DFT results

Crystal, Symmetry, Case, Theory, Remark, Result
MnSn2SbO8, Cmmm, "neutral Sn vacancy, 24-atom cell, from the pure elements", AM05, doubtful: it includes the strain energy of another functional's geometry, E_f 6.64 eV
cubic calcium ruthenium hydride Ca2RuH6, "Fm-3m, No. 225", -, DFT-HSE06, -, ΔE_f -0.73 eV/atom
ZrIr, Cmcm, "(001) surface, 6.5 Å film", DFT-r2SCAN, -, average nearest-neighbor distance 2.701 Å; separation of the film's two opposite outermost atomic planes 4.491 Å; minimum interatomic distance 2.681 Å
(010)-oriented monoclinic zirconium tungsten molybdenum nitride ZrWMoN2 surface, "Cc, No. 9", 7.8 Å thick, DFT-PBEsol, -, vacuum work function 3.44 eV
(100)-oriented tetragonal copper oxide CuO surface, "I4/m, No. 87", 6.8 Å thick, DFT-PBEsol, -, calculated band-gap energy 0.00 eV
YZr3N4, Pm-3m, -, r²SCAN+SOC, -, electronic DOS in a window of about ±0.4 eV centered on the Fermi energy 0.287 states/eV per atom
monoclinic lead cadmium tin selenide Pb4Cd3SnSe8, "Pm, No. 6", "neutral vacancy on the cadmium sublattice (VCd) (site 1 of 3), 32-atom supercell", DFT-HSE06, -, average displacement of first-nearest-neighbor atoms away from the defect site 0.217 Å; largest displacement of a host atom 0.439 Å
trigonal rubidium potassium lead arsenide RbKPb2As2, "P3m1, No. 156", "neutral vacancy on the potassium sublattice (VK), supercell size: 24 atoms, reference: pure elements", DFT-r2SCAN, -, E_f 2.03 eV
Mg3PtPd, -, "(001) film, about 9 Å thick ({110} on the underlying tetragonal axes), with Li for the outermost Mg", HSE12s, -, vacuum work function 3.47 eV
orthorhombic As3 Ga5 N1 P1, "Imm2, No. 44", -, WC, doubtful: the gap is so narrow that the bands may be crossed or inverted, calculated band-gap energy 0.08 eV
hexagonal intermetallic Hf2Zr7, "P-62m, No. 189", -, DFT-HSE06, -, electronic DOS in a window of about ±0.2 eV centered on the Fermi energy 0.818 states/eV per atom
(11-20)-oriented rhombohedral intermetallic BaRh2In surface, "R-3m, No. 166", 9.2 Å thick, vdW-DF3-opt2, -, vacuum work function 3.62 eV
cubic cobalt nickel zinc germanide CoNiZnGe, "F-43m, No. 216", -, DFT-r2SCAN, -, calculated band-gap energy 0.00 eV
hexagonal titanium nickel carbide TiNiC, "P-62m, No. 189", "neutral vacancy on the nickel sublattice (VNi), 27-atom supercell", HLE17, "doubtful: the average over energy may be far from the value at the Fermi level itself, and can even change the other way", electronic DOS in a window of about ±0.4 eV centered on the Fermi energy 0.468 states/eV per atom
Sn2TeS6, P-31m, "sheet, 1 layer", HSE12s, -, calculated smallest direct gap 2.343 eV
monoclinic Cd1 Hg3 S1 Te4 Zn1, "Cm, No. 8", -, DFT-r2SCAN, -, mean nearest-neighbour (NN) distance of cadmium for a coordination number of 4 2.763 Å; mean nearest-neighbour (NN) distance of zinc for a coordination number of 4 2.586 Å
(100)-oriented tetragonal intermetallic TiAg4 surface, "I4/m, No. 87", 16.1 Å thick, vdW-DF-cx, -, vacuum work function 4.20 eV
tetragonal Se2 Si1, "P-4m2, No. 115", -, DFT (LDA), doubtful, reciprocal of the direction-averaged inverse hole effective mass 0.730 m_0
Ge1 S2 Se4 Sn2, -, nanosheet, PBEsol+D3(BJ), -, valence band maximum below the vacuum level 5.97 eV
La3Pt2In3, P-62m, "(10-10) surface, 20.2 Å film", DFT-r2SCAN, -, vacuum work function 2.82 eV
monoclinic As1 Ba4 Bi2 H4 Mg4 Sb1, "Pm, No. 6", -, DFT-r2SCAN, -, bulk modulus B_0 33 GPa
(0001)-oriented rhombohedral intermetallic AuCu2Sn4 surface, "R-3m, No. 166", 8.9 Å thick, DFT-HSE06, -, electronic DOS in a window of about ±0.2 eV centered on the Fermi energy 0.357 states/eV per atom
monoclinic zirconium chromium nitride Zr3Cr2N5, "C2/m, No. 12", "neutral vacancy on the zirconium sublattice (VZr) (site 2 of 2), supercell size: 30 atoms, reference: pure elements", r²SCAN+rVV10, -, E_f 2.37 eV
trigonal Hf1 S3 Te1 Zr1, "P-3m1, No. 164", "neutral vacancy on the zirconium sublattice (VZr), 36-atom supercell", rVV10, -, electronic DOS in a window of about ±0.4 eV centered on the Fermi energy 0.208 states/eV per atom
tetragonal intermetallic ScNi2Au, "P4/mmm, No. 123", "neutral gold-on-nickel antisite defect (AuNi), 32-atom supercell", DFT-r2SCAN, -, average displacement of first-nearest-neighbor atoms away from the defect site 0.054 Å; largest displacement of a host atom 0.082 Å
CaCuSn, P-62m, -, DFT-PBEsol, -, single-crystal elastic constant C33 83.58 GPa; single-crystal elastic constant C44 46.61 GPa; ν_VRH 0.255; v_L (polycrystal) 4.336 km/s; polycrystalline shear wave velocity 2.488 km/s; Debye temperature (elastic) 297.9 K
monoclinic hafnium titanium selenide Hf3TiSe8, "P2/m, No. 10", "nanosheet, 1-layer-thick film", HSEsol, -, calculated band-gap energy 0.79 eV
monoclinic C2 Ge3 Si7, "Cm, No. 8", "neutral vacancy on the germanium sublattice (VGe) (next to 4 Si), supercell size: 36 atoms, reference: pure elements", DFT-PBEsol, -, E_f 1.80 eV
(110)-oriented tetragonal intermetallic MgLa2Zn surface, "P4/mmm, No. 123", 8.0 Å thick, DFT-r2SCAN, -, vacuum work function 3.14 eV
MgZn3S3Te, Pm, "neutral S vacancy (site 3 of 3), 32-atom cell, from the pure elements", DFT-PBEsol, -, E_f 3.60 eV
(010)-oriented monoclinic intermetallic V4Cr3 surface, "Cm, No. 8", 4.3 Å thick, r²SCAN+rVV10, -, vacuum work function 3.93 eV
TiMnIrGe, F-43m, "neutral Ir vacancy, 32-atom cell, from the pure elements", DFT-r2SCAN, doubtful, E_f 1.32 eV